Relaxed structures from a DFT study of Cl on O's site next to Ga on Al's site in Al2O3 (R-3c)

They can include metastable forms, forms that only their symmetry keeps from distorting, and reference structures, such as a clean host or a free molecule. Many lattices were held, and may come from another functional. Learned potentials proposed many of the starting structures, and made any amorphous part.

A supercell with the defect (75 Al, 1 Cl, 1 Ga and 113 O atoms, net moment 1 μB), relaxed in HSE06:
190
Lattice="4.7596 10.9917 -4.3321 7.1393 -9.6178 -4.3321 -11.8989 -1.374 -4.3321" pbc="T T T"
Al -0.003 -0.022 -11.088
Al 0.018 -2.778 -10.621
Al -2.377 1.384 -10.585
Al 2.367 1.37 -10.585
O -3.117 -5.395 -9.755
O -0.914 -4.155 -9.783
O -3.097 -2.885 -9.78
O 1.658 -2.872 -9.756
O -0.704 -1.296 -9.826
O -0.916 4.148 -9.785
O -3.11 5.4 -9.75
O 4.033 -1.265 -9.744
O -3.302 0 -9.744
O 1.463 -0.016 -9.749
O 6.203 0.009 -9.726
O -0.732 1.261 -9.72
O 4.009 1.255 -9.729
O -3.108 2.861 -9.722
O 1.654 2.857 -9.744
Al -2.352 -1.41 -9.008
Al -4.77 -5.495 -8.905
Al 0.015 -5.497 -8.914
Al 2.395 -1.397 -8.906
Al 7.136 -1.371 -8.906
Al -4.802 2.744 -8.898
Al 4.753 2.739 -8.893
Al 0.024 2.792 -8.903
Al -2.384 6.896 -8.907
Al -2.378 -4.199 -8.459
Al 0.055 -0.036 -8.45
Al -4.761 -8.24 -8.412
Al 2.397 -4.131 -8.428
Al -4.79 -0.041 -8.442
Al 4.755 0.001 -8.408
Al 9.521 -0.001 -8.427
Al 2.405 4.126 -8.413
Al -2.388 4.195 -8.447
Al -4.764 8.239 -8.431
O -1.53 -0.408 -7.667
O -3.85 -9.625 -7.573
O -6.412 -8.356 -7.57
O -1.684 -8.36 -7.571
O -4.031 -6.759 -7.58
O 0.725 -6.764 -7.57
O -6.221 -5.487 -7.588
O -1.449 -5.534 -7.588
O 0.757 -4.268 -7.588
O -4.032 -4.249 -7.596
O 5.496 -4.212 -7.577
O -1.573 -2.81 -7.629
O -6.421 -2.64 -7.582
O 3.127 -2.642 -7.586
O 7.866 -2.631 -7.588
O -3.819 -1.45 -7.634
O 0.966 -1.409 -7.597
O 5.683 -1.369 -7.577
O 10.443 -1.384 -7.606
O -6.431 -0.131 -7.576
O 3.109 -0.114 -7.574
O 7.869 -0.106 -7.577
O -4.245 1.489 -7.61
O 0.714 1.48 -7.573
O 5.482 1.483 -7.582
O 10.244 1.488 -7.578
O 3.306 2.741 -7.575
O -6.266 2.782 -7.568
O 8.064 2.753 -7.573
O -1.32 3 -7.608
O -4.02 4.005 -7.575
O 0.803 4.041 -7.566
O 5.482 4.013 -7.579
O -6.402 5.61 -7.594
O 3.121 5.621 -7.584
O -1.643 5.656 -7.591
O -3.84 6.871 -7.587
O 0.927 6.872 -7.584
O -6.406 8.124 -7.607
O -1.664 8.152 -7.578
O -4.048 9.724 -7.575
O 3.308 -5.47 -7.541
Ga -2.302 1.415 -7.236
Al -4.777 -2.765 -6.75
Al 0.087 -2.802 -6.751
Al 9.521 -2.751 -6.763
Al -7.13 -6.862 -6.743
Al -2.392 -6.874 -6.727
Al 2.383 -6.862 -6.73
Al 4.766 -2.744 -6.737
Al -7.139 1.382 -6.741
Al 2.369 1.373 -6.731
Al 7.13 1.384 -6.745
Al -4.752 5.487 -6.742
Al 0.012 5.494 -6.741
Al 4.762 5.498 -6.737
Al -2.415 9.608 -6.706
Al -2.244 -1.667 -6.436
Al -4.752 -5.489 -6.269
Al 0 -5.522 -6.256
Al -7.17 -1.377 -6.265
Al 2.393 -1.371 -6.26
Al 7.137 -1.377 -6.266
Al -9.521 2.745 -6.264
Al 4.746 2.748 -6.258
Al -2.37 6.876 -6.266
Al 2.38 6.88 -6.257
Al 7.136 6.87 -6.261
Al 2.384 -9.607 -6.187
Al 4.764 -5.483 -6.237
Al -4.731 2.735 -6.219
Al 0 2.755 -6.218
Cl -3.167 0.006 -5.453
O 4.033 -9.726 -5.397
O 1.645 -8.129 -5.388
O 6.41 -8.126 -5.401
O -0.922 -6.883 -5.408
O 3.838 -6.867 -5.401
O -3.1 -5.614 -5.422
O 1.651 -5.614 -5.406
O 6.413 -5.602 -5.394
O -5.491 -4.005 -5.421
O -0.712 -4.034 -5.412
O 4.038 -4.004 -5.402
O -3.296 -2.805 -5.448
O 1.482 -2.764 -5.424
O -8.078 -2.747 -5.418
O 6.219 -2.743 -5.417
O -10.257 -1.494 -5.414
O -5.539 -1.502 -5.388
O -0.698 -1.536 -5.439
O 4.033 -1.487 -5.416
O -7.888 0.11 -5.407
O 1.653 0.104 -5.413
O 6.403 0.106 -5.418
O -10.442 1.377 -5.403
O -5.732 1.376 -5.377
O 3.832 1.371 -5.411
O -7.887 2.64 -5.405
O 1.664 2.639 -5.407
O 6.39 2.628 -5.444
O -5.48 4.232 -5.413
O 4.025 4.24 -5.421
O -0.716 4.263 -5.396
O -3.296 5.515 -5.417
O 1.465 5.511 -5.409
O 6.213 5.5 -5.418
O -0.725 6.772 -5.42
O 4.031 6.764 -5.423
O 1.648 8.365 -5.418
O 6.406 8.353 -5.429
O 3.831 9.623 -5.422
O -0.849 1.424 -5.303
O -3.146 2.701 -5.299
Al 4.762 -8.236 -4.562
Al -2.372 -4.145 -4.567
Al 2.386 -4.129 -4.569
Al -9.536 -0.012 -4.571
Al -0.003 0 -4.574
Al 4.744 -0.003 -4.574
Al 2.382 4.127 -4.575
Al -2.377 4.169 -4.563
Al 4.759 8.25 -4.59
Al -5.025 -0.023 -4.414
Al 2.374 -6.869 -4.081
Al -4.767 -2.764 -4.087
Al -0.001 -2.757 -4.098
Al 4.753 -2.748 -4.093
Al -7.214 1.418 -4.084
Al 2.373 1.377 -4.083
Al 0.006 5.503 -4.092
Al 4.746 5.505 -4.091
Al -2.316 1.521 -4.049
O 0.925 -4.122 -3.251
O 3.104 -2.86 -3.25
O -1.662 -2.847 -3.261
O 0.716 -1.265 -3.26
O 3.29 -0.008 -3.251
O 3.097 5.385 -3.26
O 3.111 -5.384 -3.241
O -4.097 -1.272 -3.204
O -6.314 0.031 -3.183
O -1.47 0.024 -3.237
O -4.054 1.253 -3.213
O 0.749 1.26 -3.208
O -1.624 2.922 -3.19
O 3.108 2.861 -3.243
O 0.927 4.125 -3.243
Al -2.393 -1.36 -2.411
Al 2.362 -1.379 -2.413
Al 0.024 2.756 -2.382
Al -0.007 0.009 -1.926
